GAM gives the (11-20) facet of SrCoAsO<sub>6</sub> [P312, no. 149] (9.7 Å thick) an ionization potential of 6.5 eV.

DFT-r2SCAN gives the (001) surface of Ba4InO [I41/a] (9.0 Å film) a γ<sub>surf</sub> of 0.4 J/m^2.

DFT-HSE06 predicts that a neutral indium-on-iridium antisite in Ba<sub>3</sub>Ir<sub>4</sub>In<sub>4</sub> [I-42m, no. 121] (33-site supercell, all Δμ = 0 relative to the elemental phases) (remark: doubtful: it includes the strain energy of another functional's geometry) has a formation energy of 0.1 eV.

DFT-HSE06 predicts that a neutral In vacancy in Hg2InAlCl4 [Cm] (32-atom cell) has a computed width of the largest electronic gap close to E<sub>F</sub> of 1.523 eV and a computed ε(lowest unoccupied) − ε(highest occupied) of 0.000 eV.

DFT-r2SCAN predicts that the (010) facet of TiSn<sub>2</sub> [Fddd, no. 70] (7.3 Å thick) has a work function Φ of 4.1 eV.

DFT-r2SCAN predicts that YZr<sub>4</sub>N<sub>4</sub> [I4/m, no. 87] has an electronic density of states near the Fermi level (within about 0.2 eV) of 0.329 states/eV per atom.

optB88-vdW predicts that a neutral N interstitial in La4B2N5 [C2/m] (33-atom cell) has an electronic density of states near the Fermi level (within about 0.4 eV) of 0.119 states/eV per atom.

DFT-PBEsol predicts that neutral interstitial antimony in Hf<sub>3</sub>Ti<sub>7</sub>Ga<sub>3</sub>Sb<sub>3</sub> [P-62m, no. 189] (32-atom supercell) has an electronic density of states near the Fermi level (within about 0.4 eV) of 0.699 states/eV per atom.

AM05 gives the (11-20) facet of TiVMo<sub>2</sub>N<sub>4</sub> [P3m1, no. 156] (4.2 Å thick) (remark: doubtful: it includes the strain energy of another functional's geometry) a γ<sub>surf</sub> of 2.8 J/m^2.

r²SCAN-L gives a sheet of Bi<sub>2</sub>Se<sub>2</sub>Te (remark: doubtful) a CBM depth below vacuum of 4.5 eV.

DFT-PBEsol gives Na2Li2PbSb2 [R-3m] a lowest optical phonon frequency at Γ (imaginary shown as negative) of 44.89 cm⁻¹.

SOGGA predicts that a (11-20) film of RbTeF<sub>6</sub> (film thickness ~8 Å, plane indexed on the ordered lattice) (remark: doubtful: the average over energy may be far from the value at the Fermi level itself, and can even change the other way) has an electronic density of states near the Fermi level (within about 0.2 eV) of 0.634 states/eV per atom.